Computed values

formula & symmetry & case & method & remark & ionization potential [eV] \\
\hline
ordered Hg0.5Zn0.5S0.5Se0.5 & No. 156 & (11-20) surface plane, thickness t = 8.1 Å & rSCAN & - & 6.09 \\
CsRbPt3S4 & Fmm2 & (110) surface, 5.5 Å film & HSE06@PBE & doubtful: the step to a band edge, which was taken from another method's bands, may not hold here & 4.18 \\